| crystal | method | distance from the central Be to the ligand N atom [Å] | intrinsic atomic orbital (IAO) charge of the central Be atom [e] | Bader charge of the central Be atom [e] |
|---|---|---|---|---|
| gaseous Be(NEt2)2 | PBE0-D3(BJ) | 1.512 | 1.54 | 1.69 |